DFT results

Q: What does HSE06-D3(BJ) on r²SCAN+rVV10 geometries give for one O atom on free-standing monolayer h-BN with a divacancy (landing-site geometry)?
A: The magnitude of the largest atomic moment opposing the main one, in its PAW sphere is 0.63 μ_B, the largest per-atom magnetic moment, absolute size within its PAW sphere is 0.63 μ_B and the theoretical band gap at Γ for a periodic sheet of 70 atoms is 2.86 eV.